Computed values

Task: estimate the r2SCAN+rVV10 result for a free-standing (001) film of 6 cation layers cut from antipolar orthorhombic (Pbca) Hf0.5Zr0.5O2 (indexed on a 10.0 × 5.2 × 5.1 Å cell, Hf and Zr in alternate planes, bare, doped with 1 La for Hf and 1 interstitial H per 53 Å² cell, dopants in the outermost cation layer) (remark: not checked against measurements; includes a lasting rearrangement of the host).
Answer: E$_{sol}$ (from H$_2$O and hexagonal La$_2$O$_3$, releasing m-HfO$_2$) -2.514 eV per La and change in vacuum-level offset upon doping (face nearer the dopants minus far face) -0.47 eV

Task: estimate the DFT-r2SCAN result for Cd diffusing interstitially in iridium monosilicide (IrSi) (space group #62) (axes b < a < c).
Answer: Bader atomic charge of cadmium in the transition-state configuration 0.07 e, local magnetic moment on Cd in the transition state 0 μB, relaxation volume ΔV$_{rel}$ at the transition state 26.0 Å^3, nearest cadmium-silicon distance at the transition state 2.36 Å and nearest cadmium-iridium distance at the transition state 2.59 Å

Q: What does harmonic transition-state theory on r2SCAN+rVV10//rev-vdW-DF2 give for the reaction Mo(PhEt)2* → Mo(PhEt)* + PhEt* on Mo(321) precovered with 5.4 CO per nm² (1.67 nm² cell, PhEt: ethylbenzene) (remark: the same calculation in rev-vdW-DF2 missed its lab check on clean surfaces' barriers; an adsorbate's ring lies on the surface, and has nearly left its metal; may be too fast, as any rise to the separated fragments isn't counted)?
A: The log10 of the forward rate constant in s⁻¹ at 200 °C is 7.1, the log10 of the forward rate constant in s⁻¹ at 300 °C is 8.1 and the log10 of the forward rate constant in s⁻¹ at 400 °C is 8.8.

Task: estimate the r2SCAN+rVV10 result for a Cl atom (bonded to 2 Zn of the surface) of reacted BCl3 (split into BCl2 (on O) and Cl (on Zn)) on fluorinated hexagonal (wurtzite) ZnO(10$\bar{1}$0) with a surface F density of 11.9 nm⁻² (coverage 0.75 per nm²) (remark: the surface is metastable, as it has a lower form; other products may be lower).
Answer: shortest Cl–Zn bond length to the surface 2.22 Å, max. Cl-Zn bond length (adsorbate-substrate) 2.36 Å and Δz above the uppermost heavy atom of the adsorbate-free surface 0.1 Å

Q: What does r2SCAN+rVV10//rev-vdW-DF2 give for Si$_3$H$_8$(ads) → SiH$_3$SiH$_2$(ads) + SiH$_3$(ads) on Si-terminated MoSi$_2$(112) (tetragonal phase) precovered with 8.1×10¹⁴ Cl atoms/cm² (1.24 nm² cell) (remark: the same calculation in rev-vdW-DF2 missed its lab check on clean surfaces' barriers; the layer has a lower arrangement that the search missed; the surface itself rearranges; the layer rearranges into a higher form than its reference, and a lower one may exist; may include a further rebuilding of the surface; DFT didn't follow the whole path)?
A: The transition-state level on the energy profile, with the gas-phase reactant as zero is 2.45 eV and the change in transition-state energy from the clean surface, with both energies relative to the gas is 2.48 eV.

Task: estimate the RPBE//r2SCAN+rVV10 result for S-covered Si(100) at 0.8 S atoms/nm², starting from the clean p(2×2) buckled-dimer surface (1.18 nm² cell) (remark: r2SCAN+rVV10 missed its lab check on level shifts).
Answer: surface-modification-induced change in vacuum level relative to the electrostatic potential at the slab center 0.06 eV

Q: What does LDA + Landauer transport give for Mn at the Σ5 CSL twist boundary on the (001) plane of fcc Ir (substituting for Ir, 2.71 solute atoms per nm²) (remark: the same calculation in r2SCAN missed its lab check on pure metals' clean boundaries; what a magnetic solute adds depends strongly on the functional; may not be converged)?
A: The spin-up areal resistance is 1.35 fΩ m² and the specific resistance for spin-down electrons is 1.54 fΩ m².

Q: What does HSE06 on r2SCAN geometries give for a Zn atom (bonded to 4 O and 1 H; to 5 O without the defect; 1.89 Å from the defect) at an O vacancy with one H 2.2 Å away (charge -1; as H on metal; the missing O was bonded to 1 Ga and 3 Zn; the metals nearest to the vacant site are Zn at 1.5 Å, Zn at 1.9 Å, Zn at 2.1 Å, Ga at 2.3 Å and Ga at 3.4 Å) in amorphous oxide of Ga and Zn in the atomic ratio 1:1 (remark: such values missed their lab check; a learned potential made the glass; the structure isn't a minimum in HSE06; metals trap two of the electrons; the sign means little, as η is near 1)?
A: The C_Q(⁶⁷Zn) is -15.6 MHz.

Q: What does DFT-r2SCAN give for an extra Ir atom in OSG (SiCOH) with a CH3:Si ratio of 1:3 (charge 0, mean over cells) (remark: the glass is a bond-switching model)?
A: The atoms-in-molecules charge of Ir at the migration TS is 0.04 e, the net spin moment at the migration saddle point is 1 μB, the Ir nearest-neighbor distance at the top of the migration barrier is 1.81 Å and the distortion energy of the amorphous matrix at the saddle point for migration is 5.08 eV.

Q: What does rev-vdW-DF2 give for the reaction Sc(MeCp)3* → Sc(cyclo[C(CH2)CHCHCHCH])(MeCp)2* + H* on Al/Sc-terminated Al3Sc(111) precovered with 15.3 Al per nm² (2.03 nm² cell) (remark: the surface itself rearranges)?
A: The carbon-hydrogen distance in the activated complex (bond being broken) is 1.62 Å, the magnitude of the TS imaginary frequency with the slab atoms held fixed is 1080 cm-1, the Bader charge on the adsorbate in the transition state (net) is -1.02 e and the zero-point energy correction to the forward activation energy is -0.19 eV.

Task: estimate the DFT-r2SCAN result for a Ni$_{i}$ center in monoclinic hafnium oxide (space group #14) (net spin 1 μB at charge -1 and 0 μB at charge -2) (remark: one charge is never the lowest (negative U); such values missed their lab check).
Answer: energy released on relaxing charge state -1 from the equilibrium geometry of charge state -2 to its own 1.63 eV

Q: What does optB86b-vdW give for a bilayer of SnSSe (S-Sn-Se from the bottom) in AbC CbA stacking (sites lettered from the bottom, anions in capitals) (remark: not checked against measurements; sensitive to the choice of valence shells)?
A: The energy difference relative to the AbC AcB stacking configuration is 88.24 meV per unit cell and the vdW gap d$_{vdW}$ (atomic plane to atomic plane) is 3.744 Å.

Q: What does r2SCAN+rVV10 give for a shorted capacitor of polar (Pca21) ZrO2 (001) between Mo(110) electrodes (8 cation planes thick, bcc Mo strained to fit the film, abrupt single-domain model, polarization counted from cubic fluorite, with 1/2 F added for each outermost cation at its top interface, polarized toward the top interface, at the interface that the polarization points toward) (remark: not checked against measurements)?
A: The interface distance d from the film's terminal cations to the electrode's first atomic layer is 2.78 Å, the buckling of the first electrode layer is 0.34 Å, the net charge of the nearer electrode half by Bader partitioning, normalised to interface area is 1.82 e/nm², the avg. Bader charge, outermost film F is -0.82 e, the avg. Bader charge, outermost film O is -1.25 e and the maximum F–cation rumpling at the film's termination (positive for F outward) is 0.41 Å.

Task: estimate the rev-vdW-DF2 result for solid Hf(C6H6NO)2(OiPr)2 (C6H6NO has SMILES Cc1cccc([O-])n1) (molecular crystal, space group P21/c, 8 formula units per primitive cell, hypothetical packing copied from the Ti analogue) (remark: this method missed its lab check on differences between like compounds; this functional's sublimation energies depend on the pseudopotentials).
Answer: energy of sublimation in the static-lattice approximation 133.8 kJ/mol, latent heat of sublimation at 298 K, estimated by subtracting 2RT from the static energy 128.8 kJ/mol, E$_{coh}$ (relative to isolated molecules at the in-crystal geometry) 144.7 kJ/mol and monomer relaxation energy E(optimized) − E(crystal geometry) -10.9 kJ/mol

Q: What does harmonic transition-state theory on RPBE//rev-vdW-DF2 give for the reaction Ru(Me-amd)2(CO)2* → Ru(Me-amd)(CO)2* + Me-amd* on Ru(10-15) precovered with 5.9 CH3 per nm² (1.69 nm² cell, Me-amd: N,N'-dimethylacetamidinate) (remark: the layer rearranges into a higher form than its reference, and a lower one may exist; the search may have missed a lower arrangement of the layer; may be too fast, as any rise to the separated fragments isn't counted; the reactant is unbound in this method, so this means little)?
A: The log10 of the forward rate constant in s⁻¹ at 200 °C is 13.0, the log10 of the forward rate constant in s⁻¹ at 300 °C is 13.1 and the log10 of the forward rate constant in s⁻¹ at 400 °C is 13.1.

Q: What does r2SCAN ΔSCF on r2SCAN+rVV10 geometries give for a Hf atom (bonded to 4 N, and to 2 Ge of the surface) of intact adsorbed Hf(NMe2)4 on adsorbate-free Ge(100) with buckled Ge-Ge dimers in a p(2×2) arrangement (coverage 0.78 per nm²) (remark: its lab check passed, but had no case like this; its calibration, in a metal, may not carry over; less sure, as electrons probably drifted into a level that the hole pulls down; less sure for a transition metal in a compound)?
A: The E$_B$(Hf 4f7/2) (adsorbate-free surface E$_{vac}$ = 0, calibrated to one experimental line) is 21.04 eV.

Q: What does RPBE//r2SCAN+rVV10 give for Cl-covered Au(100) at a coverage of 0.7 Cl atoms/nm², starting from the clean surface (1.34 nm² cell) (remark: r2SCAN+rVV10 missed its lab check on level shifts)?
A: The E$_{vac}$ − E$_F$ is 5.08 eV and the work function change relative to the unmodified surface is 0.23 eV.

Task: estimate the DFT-HSE06 result for a Ce$_{Zr}$ center in ferroelectric orthorhombic zirconia (remark: this charge state isn't settled).
Answer: d$_{NN}$(Ce–O) at q = +2 2.10 Å and Ce dopant offset from the lattice site at q = +2 0.17 Å

Task: estimate the r2SCAN+rVV10 result for initially bare ZrN(100), after replacing 9.5 N per nm² by O (0.84 nm² cell).
Answer: avg. Bader partial charge, added O on 5 Zr -1.50 e and mean O-Zr bond length for added O bonded to 5 Zr 2.347 Å

Q: What does r2SCAN+rVV10 on rescaled r2SCAN geometries give for Cl trapped at a vacancy of Nb in Nb4N3 (space group I4/mmm) (the lowest of the inequivalent Nb sites) (remark: not checked against measurements)?
A: The log₁₀(N$_{vac}$/N$_{host}$) for a trapped Cl fraction of 0.5 at T = 100 °C is -39.4, the log₁₀(N$_{vac}$/N$_{host}$) for a trapped Cl fraction of 0.5 at T = 400 °C is -22.3 and the log₁₀(N$_{vac}$/N$_{host}$) for a trapped Cl fraction of 0.5 at T = 800 °C is -14.3.

Q: What does r2SCAN+rVV10 on r2SCAN geometries give for the recoil ejection of AlCl from the surface of Cl-modified Al(111) (3.6 Cl nm⁻² added to the bare surface) (kick along the outward normal to the group fragment of 1 Al and 1 Cl as a whole, which has 2 Al-Al and 2 Al-Cl bonds to the surface and whose Al lies 1.65 Å below the highest atom, 0.83 nm² cell at 0 K) (remark: the same calculation in r2SCAN missed its lab check on differences between elements' cohesive energies)?
A: The frozen-atom removal energy (to take neutral fragment of 1 Al and 1 Cl far away with every atom frozen) is 3.18 eV.

Task: estimate the DD-RSH-CAM result for La on Al's site in Al8SbAs7 (space group F-43m) (an ordered alloy, on the 16e site with 4 As neighbours at a mean 2.48 Å) (remark: this charge state isn't settled).
Answer: d$_{NN}$(La–As) at q = +1 2.85 Å and La dopant offset from the lattice site at q = +1 0.83 Å

Task: estimate the optB86b-vdW on r2SCAN geometries result for vacancy-assisted Co migration in rhodium silicide (RhSi) (space group #62) (on Rh's site, paired with a vacancy of Rh, axes b < a < c) (remark: the same calculation in r2SCAN missed its lab check; an upper bound).
Answer: activation energy of diffusion at a fixed vacancy concentration 2.78 eV

Task: estimate the ωB97M-V//ωB97X-D3(BJ) result for the gas-phase protolysis MgCp2 + HCl → MgCpCl + CpH.
Answer: quantum tunnelling correction factor at 100 °C from the Eckart model for the highest transition state 1, quantum tunnelling correction factor at 200 °C from the Eckart model for the highest transition state 1, quantum tunnelling correction factor at 300 °C from the Eckart model for the highest transition state 1 and quantum tunnelling correction factor at 400 °C from the Eckart model for the highest transition state 1